Computed values

We ran HSE06 on Ni substituting for Au in MgYAu2 in Fm-3m (1 in 16) and found that its average DOS within approximately ±0.4 eV of the Fermi level is 0.469 states/eV per atom. When monoclinic CN₇Nb₃Ti₅ in Cm is calculated with r²SCAN, the average DOS within approximately ±0.4 eV of the Fermi level is 0.402 states/eV per atom. When the (10-10) surface of Hf2Fe3Sn in P63/mmc (8.8 Å film) is calculated with r2SCAN+SOC, the average DOS within approximately ±0.2 eV of the Fermi level is 0.619 states/eV per atom, the largest local magnetic moment (spin contribution) is 2.833 Bohr magnetons and the max. abs. orbital moment on a single atom is 0.070 Bohr magnetons. When orthorhombic Ir₅Ti₆ in Cmmm is calculated with PET-OMat-S (machine-learned potential), the minimum optical phonon frequency ω_min at the Γ point (imaginary modes negative) is 77.20 cm^-1. We ran optPBE-vdW on the neutral point defect V_La (next to 5 Ge and 2 Pd) in orthorhombic Ge₃La₃Pd in Imm2 (35-atom cell) and found that its average DOS within approximately ±0.4 eV of the Fermi level is 0.753 states/eV per atom. We ran PBEsol on rhombohedral Ba₄Ca₃SrTe₈ in R3̄m and found that its theoretical band gap Eg is 1.3 eV. When MnCoGa in I4mm is calculated with PBEsol, the C12 is 99.63 GPa, the C13 is 126.0 GPa, the C33 is 201.6 GPa, the C44 is 103.9 GPa, the largest local magnetic moment (spin contribution) is 2.926 Bohr magnetons and the Poisson's ratio νH in the Hill approximation is 0.330. We ran PBEsol on triclinic Fe₅GaIr₅Ni in P1 (remark: not the ground state) and found that its formation energy is -0.1 eV per atom. When the monoclinic CaF₆Mn(010) surface in C2/m (14.3 Å film) is calculated with PBEsol, the electron affinity χ is 6.2 eV. We ran PBEsol on rhombohedral NbRb₃Se₃Te in R3m and found that its theoretical widest gap in the density of states around EF is 1.719 eV and its theoretical E_LUMO − E_HOMO is 1.719 eV. We ran r²SCAN on tetragonal FeIr₂PdTi₂Zn₂ in P4̄m2 and found that its cell volume per atom is 14 Å³/atom. When the monoclinic Ag₂AuIn₂Pd₂(110) surface in C2/m (11.3 Å film) is calculated with r²SCAN, the average DOS within approximately ±0.2 eV of the Fermi level is 0.339 states/eV per atom. When tetragonal Al₃Ru in P4₂/mnm is calculated with B1WC, the median energy of optical excitations is 3.903 eV. When the neutral point defect La_Mg in tetragonal La₂MgY in P4mm (32-atom cell) is calculated with HSE06, the average DOS within approximately ±0.4 eV of the Fermi level is 1.069 states/eV per atom. We ran r²SCAN on the neutral point defect Ca_Co in cubic CaCo₄La in F4̄3m (24-atom cell) and found that its average DOS within approximately ±0.4 eV of the Fermi level is 0.834 states/eV per atom, its spin polarisation near the Fermi level is -49.08 %, its total spin magnetic moment of the cell is 16.37 Bohr magnetons and its largest local magnetic moment (spin contribution) is 1.528 Bohr magnetons. We ran HISS on the neutral point defect Oᵢ in tetragonal GeMg₂Rh₄Sn in P4/mmm (32-atom cell) and found that its average DOS within approximately ±0.4 eV of the Fermi level is 0.229 states/eV per atom. We ran r²SCAN on BeCuS2 in P-4m2 and found that its cell volume per atom is 16 Å³/atom. When the point defect Cl_O (site 4 of 4) in monoclinic Cu₂O₁₀P₂U in C2/m (1 in 20) is calculated with r2SCANh, the theoretical widest gap in the density of states around EF is 2.111 eV and the theoretical E_LUMO − E_HOMO is 0.000 eV. We ran PBEsol on rhombohedral Be₃Te₇Zn₄ in R3m and found that its Voigt–Reuss–Hill shear modulus is 28.93 GPa, its Hill Young's modulus EH is 73.66 GPa, its C11 is 96.03 GPa and its C12 is 33.93 GPa. We ran DD-PBE0 on the point defect Cr_V in cubic F₆HfV in Fm3̄m (1 in 4) (remark: doubtful) and found that its theoretical widest gap in the density of states around EF is 5.819 eV. We ran HSE12 on the point defect K_Sr in cubic Ca₇Sr in Fm3̄m (1 in 4) and found that its average DOS within approximately ±0.4 eV of the Fermi level is 0.853 states/eV per atom. We ran MACE-MPA-0 (machine-learned potential) on tetragonal MoTa₈V₃ in I4mm and found that its formation energy is 0.0 eV per atom. We ran HSE06 on cubic AlF₆NaTl₂ in Fm3̄m (remark: doubtful) and found that its directional harmonic mean hole mass ⟨1/mh*⟩⁻¹ is 1.162 m0. We ran MACE-MPA-0 (machine-learned potential) on tetragonal AlMg₂NaS₄ in I4̄2m and found that its formation energy is -1.3 eV per atom.